When hexagonal ZnSe (+2% biaxial strain in the (11-20) plane, other dimensions held) is calculated with GW (G0W0 from HSE06), the computed electronic band gap is 2.7 eV. In experiments on unstrained ZnSe (wurtzite, P63mc), the band gap is 2.8 eV (0 K, direct).